DFT results

The Hg_Si defect in 4H-SiC (4H polytype, charge 0, spin 1, on the hexagonal site of Si, about Cs symmetry, nucleus: C with 4 Si at 1.88 to 1.89 Å, 2.88 Å from the atom with the most spin, mean of 2 alike) was studied in HSE06, where its principal ¹³C hyperfine value (smallest in size) equals 4.80 MHz, its principal ¹³C hyperfine value (middle in size) equals 4.88 MHz, its principal ¹³C hyperfine value (largest in size) equals 12.3 MHz and its core-polarization part of the isotropic ¹³C hyperfine coupling equals -2.59 MHz.